Crystal & System & Method & Remark & Nuclear quadrupole interaction constant C_Q(¹¹⁵In) [MHz] & Quadrupolar asymmetry parameter η$_Q$ \\
\hline
non-crystalline InGaZnO$_4$ & In atom (bonded to 5 O; 2.73 Å from the defect) at interstitial H (charge -1; as a hydroxyl; nearest metals Ga at 2.4 Å, In at 2.5 Å, In at 2.7 Å, In at 2.9 Å and In at 3.1 Å) & r²SCAN & such values missed their lab check, which had only other elements; a learned potential made the glass; metals trap two of the electrons, and in HSE06 such forms are almost never as stable as charge +1; includes a lasting rearrangement of the glass & 331 & 0.22 \\